Simulation summary

crystal & space group & case & theory & result \\
\hline
SrRhP & P$\bar{6}$m2 & - & LAK & D(E) averaged from about 0.2 eV below to about 0.2 eV above E$_F$ 0.875 states/eV per atom \\
InGa$_4$As$_2$Sb$_3$ & R3m & under uniaxial strain of +0.75% in the [0001] direction & PBEsol & D(E) averaged from about 0.2 eV below to about 0.2 eV above E$_F$ 0.029 states/eV per atom; strain energy E$_s$ 0.470 meV per atom; σ$_{uniaxial}$ (tensile > 0) 0.738 GPa \\